Computed values

According to r²SCAN, Sn3GeTe4 in P2/c (-3% uniaxial strain along [001]) has a longest distance from Sn to its first shell of neighbours of 3.383 Å and a mean transverse strain of 0.822 %.
At the MEAM (force field) level, FeCo7 in Pmmm shows an elastic Debye temperature of 459.1 K.